We ran optB88-vdW//rev-vdW-DF2 on Ru(CH3C(O)CHC(CH2)O)(acac)(CO)2 adsorbed on Ru(0001) precovered with 15.7 Si per nm² (1.59 nm² cell, acac: acetylacetonate) (remark: the same calculation in rev-vdW-DF2 missed its lab check on clean surfaces; an adsorbed state may be short-lived; the search may have missed a lower arrangement of the layer) and found that its formation energy (against Ru(s), CH4(g), H2O(g) and H2(g)) is 10.93 eV and its change in adsorption energy from the clean surface (positive if weaker) is 0.88 eV. When Al on Sn's site in rutile SnO2 (P42/mnm) (charge +1, spin 1, about C1 symmetry, nucleus: Sn with 6 O at 2.03 to 2.25 Å, 2.25 Å from the atom with the most spin, mean of 2 alike) is calculated with r2SCAN on HSE06 geometries, the net spin on the atom (in its Voronoi cell) is -0.007 electrons. We ran ωB97M-V/SMD//B3LYP-D4 on Si–C bond cleavage in the SiC or SiCO cluster model Si(OH)3-CH2SiH3 by HF in aqueous solution (no further explicit waters, etchant at 1 mol/L, associative path) (remark: this method missed its lab check) and found that its Gibbs energy of the reactant complex relative to the separated reactants (25 °C) is 5.3 kJ/mol, its Gibbs energy of the first transition state relative to the separated reactants (Si-F forms and H transfer, 25 °C) is 97.3 kJ/mol, its Gibbs energy of the intermediate relative to the separated reactants (adduct, 25 °C) is 50.6 kJ/mol, its Gibbs energy of the second transition state relative to the separated reactants (Si-C breaks and H transfer, 25 °C) is 156.1 kJ/mol and its Gibbs energy of the product complex relative to the separated reactants (25 °C) is -101.3 kJ/mol. We ran one-shot HSE06 on r2SCAN+rVV10 orbitals and geometries on a free-standing (01-11) film of 6 cation layers cut from hexagonal (P-3m1) La2O3 (indexed on a 3.9 × 3.9 × 6.1 Å cell, 2×1 cell, with 1 × (O replaced by 2 F) on each face per 55 Å² cell) (remark: not checked against measurements) and found that its surface energy (mean of both faces, relative to the crystal and free HF and H2O at 0 K) is -0.2 J/m2, its energy relative to the bulk hexagonal (P-3m1) phase and free HF and H2O at 0 K is -70.9 meV per cation, its energy change from the bare film (per O replaced by 2 F, taking up HF and giving off H2O, negative if favorable) is -3.152 eV and its change in ionisation energy from the bare film (from the bulk band edge, mean of both faces) is 0.69 eV. When a Ga atom (bonded to 4 O; 2.06 Å from the defect) at an O vacancy holding one H (charge +1; as H on metal; the missing O was bonded to 2 Ga and 1 Zn; nearest metals Ga at 1.8 Å, Ga at 2.1 Å, Zn at 2.7 Å, In at 3.6 Å and In at 3.9 Å) in amorphous InGaZnO4 with a low mass density of 5.24 g cm⁻³ is calculated with r²SCAN (remark: such values missed their lab check; a learned potential made the glass), the quadrupole coupling C_Q of ⁷¹Ga is 48.2 MHz and the field-gradient asymmetry η is 0.07. We ran r2SCAN ΔSCF on HSE06 geometries on an O atom (bonded to 1 W at 1.88 Å, 1 Ga at 1.94 Å and 1 Zn at 1.96 Å; bonded to the added W; 1.8 Å into the amorphous InGa3Zn2O8 from the interface) at W on Ga's site with added H (charge +4; 2.8 Å into the amorphous InGa3Zn2O8 from the interface) in a stack of amorphous Al2O3 on amorphous InGa3Zn2O8 (remark: atoms' shifts narrowly missed their lab check; one small model of the interface; includes a wider rearrangement of the stack; a lower structure may be missing) and found that its core-level O 1s binding-energy shift (relative to the same atom without the defect) is 1.51 eV. When monoclinic Ru4Al13 (C2/m, monoclinic) is calculated with rev-vdW-DF2, the highest phonon frequency, without LO-TO splitting is 446 cm-1, the zero-point energy is 0.045 eV/atom and the vibrational entropy at 298 K per mole of formula units is 427.8 J/(mol K). When the gas-phase electron-impact dissociative ionization TaH2F2 + e⁻ → H⁺ + TaHF2 + 2e⁻ is calculated with CCSD(T)//ωB97X-D3(BJ) (remark: not checked against measurements; a ground state's spin is unsure), the thermochemical threshold energy at 0 K is 16.64 eV. We ran r²SCAN on an O atom (bonded to 2 Ga and 1 Zn; 2.99 Å from the defect) at an O vacancy holding one H (charge +1; as H on metal; the missing O was bonded to 2 Ga and 1 Zn; nearest metals Ga at 1.8 Å, Ga at 2.1 Å, Ga at 3.2 Å, Zn at 3.4 Å and Zn at 3.4 Å) in amorphous In-Ga-Zn oxide (In:Ga:Zn = 1:1:2) (remark: such values missed their lab check; a learned potential made the glass; includes a lasting rearrangement of the glass) and found that its quadrupole coupling C_Q of ¹⁷O is 5.00 MHz and its field-gradient asymmetry η is 0.69. When CH2CH2OH* → CHCH2OH* + H* on Ir(111) is calculated with RPBE//rev-vdW-DF2, the activation barrier from the adsorbed reactant is 0.54 eV. When polar orthorhombic (Pca21) ZrO2 with Mg on 3.12% of the cation sites and compensating vacancies on 1.56% of the O sites ((001) film at +1% biaxial strain, one quasi-random Zr31MgO63 cell, uniform polarization reversal with the polar and spacer layers swapping roles) is calculated with r²SCAN (remark: not checked against measurements; probably an upper bound; the band's highest image may be no saddle), the switching barrier is 31.0 meV per formula unit. When the TeCl3⁺ + Cl + 2e⁻ channel in electron ionization of gaseous TeCl4 is calculated with ωB97M-V//ωB97X-D3(BJ) (remark: not checked against measurements), the thermochemical threshold energy at 0 K is 10.24 eV. When the etch reaction MgCl2(s) + PMe3(g) → MgCl2(PMe3)(g) of bulk MgCl2 crystal (R-3m) is calculated with RPBE//r2SCAN+rVV10 (remark: only r2SCAN+rVV10 has a lab check's verdict), the overall reaction energy per atom removed is 0.64 eV. When the etch step *AlF + *F → AlF2(g) (the Al is an adatom, and takes F from the terrace) on RuAl(110) with 1.0 F per nm² on its terrace (1.00 nm² cell) is calculated with rev-vdW-DF2//r2SCAN+rVV10 (remark: not checked against measurements; its electronic state is in doubt; r2SCAN+rVV10's magnetism here may be an artefact; the open-shell product is less sure), the reaction energy (to the separated products) is 2.71 eV and the desorption energy of the gaseous product is 3.17 eV. We ran HSE06-D3(BJ)//r2SCAN+rVV10 with a CCSD(T) cluster correction on the reaction SnH4(g) → SnH3* + H* (dissociative adsorption) at two bonded surface atoms (bare Si and bare Si) on otherwise H-covered Si(110) (1.25 nm² cell) (remark: not checked against measurements) and found that its adsorption energy before reaction (negative if bound) is -0.60 eV and its reaction energy (from the separated reactants to the product) is -2.77 eV. When the bcc-W(110)/4-monolayer bcc-Ta(110)/bcc-W(110) stack (listed from the bottom up, strained by up to 2.7%, close-packed rows parallel) is calculated with RPBE (remark: the same calculation in r2SCAN missed its lab check; an idealized interface), the work of adhesion (between the Ta and the upper W) is 5.67 J/m². We ran scalar-relativistic r2SCAN on a single gas-phase pair of neutral Ba and W atoms (lowest electronic state found, spin-unrestricted) and found that its net number of unpaired spins (0.4 Å apart) is 0.00, its net number of unpaired spins (0.45 Å apart) is 0.00, its net number of unpaired spins (0.5 Å apart) is 0.00, its net number of unpaired spins (0.6 Å apart) is 0.00, its net number of unpaired spins (0.8 Å apart) is 0.00 and its net number of unpaired spins (0.9 Å apart) is 0.00. We ran DFT-LDA on a 5-layer stack of WSe2 in AbA CaC AcA BaB AbA stacking (sites lettered from the bottom, anions in capitals) (remark: not checked against measurements) and found that its valence band maximum relative to the vacuum above is -5.011 eV and its conduction band minimum relative to the vacuum above is -4.069 eV. We ran ωB97M-V//ωB97X-D3(BJ) on the gas-phase dissociation CH2ClCH2Cl⁺ → CH2Cl⁺ + CH2Cl (parent molecule: 1,2-dichloroethane) (remark: not checked against measurements) and found that its dissociation energy at 0 K is 1.80 eV. We ran B2GP-PLYP-D3(BJ)//ωB97X-D3(BJ) on the gas-phase ion-pair formation e⁻ + c-C4F6 → C4F5⁺ (SMILES F[C]1C(F)=C(F)C1(F)F) + F⁻ + e⁻ (parent molecule: hexafluorocyclobutene) (remark: not checked against measurements) and found that its thermochemical threshold energy at 0 K is 9.59 eV. We ran r2SCAN ΔSCF on an O atom (neighbours Ga at 1.84 Å (which has 4 O), Ga at 2.01 Å (5 O), In at 2.08 Å (6 O); 2.77 Å from the defect) at an O vacancy (charge +2; the missing O was bonded to 2 In and 1 Ga; nearest metals In at 2.1 Å, In at 2.4 Å, Ga at 2.6 Å, Ga at 3.6 Å and In at 3.7 Å) in indium gallium oxide (amorphous, 1 In per 1 Ga) (remark: not checked against measurements; a learned potential made the glass; includes a lasting rearrangement of the glass; without the cell's charged background, about 0.2 eV higher per unit of positive charge) and found that its core-level O 1s binding-energy shift (relative to its element's mean in the defect-free film) is -0.61 eV. When diffusion of interstitial Be in β-Si3N4 (P6_3/m, hexagonal) (path: the lowest for long-range travel along one line, charge +2) is calculated with HSE (remark: not checked against measurements), the migration barrier is 0.42 eV. When an ordinary In-O bond in the near-interface region of a-SiO2 on a-InGaZnO4, model 2 (0.4 Å into the amorphous SiO2 from interface 1, total charge 0, reaction: among the atoms of In-O + H2, a step that breaks H-H and forms In-H and O-H) is calculated with HSE (remark: one path at one site in one model; a more direct path may be much lower; not checked against measurements), the energy of the transition state relative to the neutral site alone and H2 in the gas is 1.76 eV. When CFCOH adsorbed on Rh(211) is calculated with rev-vdW-DF2, the zero-point energy change on adsorption is 0.06 eV, the net Bader charge on the adsorbate is -0.35 e, the work function change on adsorption (one adsorbate per 1.07 nm²) is 0.13 eV and the highest harmonic wavenumber of the adsorbate is 3536 cm-1.